First-principles data

r²SCAN predicts that a titanium dopant on a zirconium site (Ti(Zr)) (site 2 of 2) in rhombohedral Zr₃V₂C₅ (R3̄m) (1 of 12 replaced) (remark: doubtful: the cells may differ in a second way, such as a distortion that only some of them made, so their differences needn't come from the stated change) has a substitution energy of 0.00 eV.

PET-OMAD-S (machine-learned potential) gives As substituting for Sb (site 1 of 2) in Y8Sb3Te4 (C2/m) (1 in 6) a substitution energy of -0.81 eV.

r2SCAN+D3(BJ) predicts that a niobium dopant on a tellurium site (Nb(Te)) in tetragonal Ba₂CuTeO₆ (I4/mmm) (1 of 4 replaced) has a substitution energy of -5.09 eV.

PET-OMat-S (machine-learned potential) predicts that a tungsten dopant on a platinum site (W(Pt)) (site 2 of 2) in tetragonal FePt₃ (P4/mmm) (1 of 24 replaced) has a substitution energy of -0.10 eV.

r2SCAN+SOC predicts that a hafnium dopant on a scandium site (Hf(Sc)) (site 2 of 5) in tetragonal Mg₃Sc₁₂Zr (P4/mmm) (1 of 24 replaced) (remark: doubtful: it includes the strain energy of another functional's geometry) has a substitution energy of 0.00 eV.

HSE06 gives Ga substituting for Ge (4-fold site) in Ca2CuZn4Ge3 (C222) (1 in 9) a substitution energy of 0.01 eV.

PBEsol gives a zinc dopant on a nickel site (Zn(Ni)) in tetragonal PdNi₂S₄ (I4₁/amd) (1 of 8 replaced) a substitution energy of 0.69 eV.

rVV10 predicts that a phosphorus dopant on a selenium site (P(Se)) (site 5 of 5) in trigonal Ta₂Pt₂Se₅Te₃ (P3m1) (1 of 20 replaced) has a substitution energy of 0.39 eV.

r²SCAN gives a titanium dopant on a tantalum site (Ti(Ta)) in tetragonal Ta₂Nb₂Mn (I4/mmm) (1 of 10 replaced) a substitution energy of 0.10 eV.

r²SCAN gives Hf substituting for Pd in orthorhombic PdSe2 (Pbca) (1 in 8) (remark: doubtful) a substitution energy of -1.62 eV.

r2SCAN+D3(BJ) predicts that a magnesium dopant on an indium site (Mg(In)) in trigonal InSiTe₃ (P3̄1m) (1 of 6 replaced) (remark: doubtful) has a substitution energy of -0.49 eV.

HSE06 gives a germanium dopant on an aluminum site (Ge(Al)) in tetragonal PtPdAgAl (P4mm) (1 of 8 replaced) (remark: doubtful: it includes the strain energy of another functional's geometry) a substitution energy of 1.61 eV.

PBEsol predicts that an oxygen dopant on a sulfur site (O(S)) in monoclinic Ag₂In₂STe₃ (C2) (1 of 4 replaced) has a substitution energy of -0.38 eV.

LDA predicts that a gold dopant on a rhodium site (Au(Rh)) in C15 LaRh₂ (1 of 16 replaced) (remark: doubtful: it includes the strain energy of another functional's geometry) has a substitution energy of -0.16 eV.

r2SCAN+SOC predicts that Ag substituting for Pt in Ru2PtCuAl2 (P4/mmm) (1 in 4) has a substitution energy of 1.69 eV.

HSE06 gives a zirconium dopant on a lutetium site (Zr(Lu)) (site 3 of 4) in rhombohedral Sr₃Lu₄O₉ (R3) (1 of 8 replaced) a substitution energy of 1.01 eV.